Computed values

At the r²SCAN+U level, MgCoMnF6 (No. 65) shows a largest atomic moment of 4.25 μB, a magnetisation of 0.54 T and a lead of parallel spins over the best other order of -11 meV per magnetic atom. At the HSE level, RaCd2P2 (I4/mmm) shows a theoretical least direct gap of 1.13 eV.